{"formula": "a-InGaZnO4", "case": "Ga atom (bonded to 4 O; 3.22 Å from the defect) at interstitial H (charge +1; as a hydroxyl; nearest metals Zn at 2.5 Å, Zn at 2.5 Å, In at 2.6 Å, In at 2.8 Å and In at 3.1 Å)", "xc": "DFT (r2SCAN)", "remark": "such values missed their lab check; a learned potential made the glass; includes a lasting rearrangement of the glass", "⁷¹Ga NMR quadrupolar coupling parameter C_Q [MHz]": 13.3, "η_Q": 0.38}